DFT results

With B2GP-PLYP-D3(BJ)//ωB97X-D3(BJ), we obtain for the gas-phase dissociative electron attachment e⁻ + Nb(SiMe3)Cl4 → Nb(SiMe3)Cl3 + Cl⁻ (remark: not checked against measurements) a minimum energy thermochemically required for the reaction at 0 K of -0.05 eV.
With r2SCAN-D4//ωB97X-D3(BJ), we obtain for the gas-phase dissociative electron attachment e⁻ + LaCl2(NEt2) → LaCl(NEt2) + Cl⁻ (remark: not checked against measurements) a minimum energy thermochemically required for the reaction at 0 K of 1.71 eV.
With r2SCAN-D4//ωB97X-D3(BJ), we obtain for the gas-phase dissociative ionization e⁻ + YCl3(PMe3) → YCl2(PMe3)⁺ + Cl + 2 e⁻ (remark: not checked against measurements) a minimum energy thermochemically required for the reaction at 0 K of 10.93 eV.
With B2GP-PLYP-D3(BJ)//ωB97X-D3(BJ), we obtain for the gas-phase dissociative electron attachment e⁻ + Sc(tBu)Cl2 → Sc(tBu)Cl + Cl⁻ (remark: not checked against measurements) a minimum energy thermochemically required for the reaction at 0 K of 1.90 eV.